Formula; Case; Method; Remark; Log10 of the rate constant of crossing the barrier in s⁻¹ (from the adsorbed state, 100 °C); Log10 of the rate constant of crossing the barrier in s⁻¹ (from the adsorbed state, 200 °C); Log10 of the rate constant of crossing the barrier in s⁻¹ (from the adsorbed state, 300 °C); Log10 of the rate constant of crossing the barrier in s⁻¹ (from the adsorbed state, 400 °C)
α-cristobalite SiO2(101) with 4.9 single silanols per nm²; "reaction Y-O-H* + SiMe3(NMe2) → Y-O-SiMe3* + HNMe2 (next cycle's ligand exchange; following O-H* + YCp3 → O-Y(C5H5)2* + CpH and then O-Y(C5H5)2* + H2O → O-Y(C5H5)(OH)* + CpH and then O-Y(C5H5)(OH)* + H2O → O-Y(OH)2* + CpH; the grafted Y is bonded to three O and one OH of the surface), 1.63 nm² cell"; transition-state theory on HSE06-D3(BJ)//r²SCAN+rVV10 with a ωB97M-V cluster correction; "r2SCAN+rVV10 missed its lab check on barriers; a barrierless path may exist; a surface group had already gained or lost an atom, unlike in the equation; the reference surface relaxed to a lower form; the starting fragment isn't quite the equation's"; -5.9; -2.2; 0.2; 1.9